Computed values

| compound | symmetry | theory | magnetic moment per atom [Bohr magnetons per atom] |
|---|---|---|---|
| Ce2Y3PuS6 | C2/m | DFT-r2SCAN | 0.66 |
| La2Fe2P2N | C2/m | DFT-r2SCAN | 0.00 |
| Ti5Co | Cmcm | DFT-r2SCAN | 0.00 |
| Tl2MnCl4 | P21/m | r2SCAN+U+rVV10 | 0.00 |